## Ir [R-3m]
DFT (PBEsol) results
remark: without LO-TO splitting
highest phonon wavenumber at q = 0 (without LO–TO splitting): 195 cm⁻¹

## AuSbS3 [Cmc21]
rVV10 results
remark: without LO-TO splitting
highest phonon wavenumber at q = 0 (without LO–TO splitting): 337 cm⁻¹